First-principles data

HfSiO4 (space group I41/amd), La on Hf's site, charge 0, spin 1/2, about C1 symmetry, nucleus: La with 8 O at 2.30 to 2.48 Å, part of the defect, 4.85 Å from the atom with the most spin by HSE06 hybrid DFT (remark: the defect's images may have set the spin's place; the isotropic part lacks core polarization) → smallest-magnitude principal value of the ¹³⁹La hyperfine tensor 4.19 MHz, principal ¹³⁹La hyperfine coupling of second-largest magnitude 4.24 MHz, largest-magnitude principal value of the HFC tensor A(¹³⁹La) 28.2 MHz